compound & symmetry & system & method & average volume per atom [Å3/atom] \\
\hline
In2NZn & Cmcm, No. 63 & - & PET-OMat-S (machine-learned potential) & 17.8 \\
Fe3Ni4W & I4/mmm, No. 139 & external pressure of 4 GPa & SevenNet-l3i5 (machine-learned potential) & 11.5 \\
C4H4TlI3N2 & P-1, No. 2 & +1.5% strain applied along the [010] axis & HSE06+D3(BJ) & 20.2 \\
AlC2HfW2 & P6_3/mmc, No. 194 & - & PET-OMat-S (machine-learned potential) & 13.0 \\